Calculated properties

crystal & space group & case & method & remark & initial-state Hf 4f BE shift vs. pristine bulk (one atom, 3.0 Å from defect center) [eV] & initial-state Hf 4f BE shift vs. pristine bulk (one atom, 3.1 Å from defect center) [eV] & initial-state Hf 4f BE shift vs. pristine bulk (one atom, 3.3 Å from defect center) [eV] & initial-state Hf 4f BE shift vs. pristine bulk (one atom, 3.9 Å from defect center) [eV] \\
\hline
monoclinic HfO₂ & P2₁/c, monoclinic & sulfur substituting for oxygen next to indium substituting for hafnium, -1 charge state, on the oxygen site with 3 hafnium neighbors between 2.04 and 2.14 Å & r2SCAN & such values missed their lab check, which had only other elements; the frozen core may make Hf's shifts 10 to 20% too large & -0.19 & -0.20 & -0.17 & -0.31 \\